Simulation summary

[r2SCAN] PtZnGa [P-62m]: V/N = 15.3 Å³/atom